DFT results

We ran rSCAN on Ba2TaSnO6 (space group P4/mmm) and found that its calculated band gap is 0.00 eV.
We ran RPBE on monoclinic CuGaSSe (space group Cc, no. 9) and found that its calculated band gap is 0.39 eV. Experiment gives CuGaSSe (I-42d) an optical gap of 1.92 eV (absorption).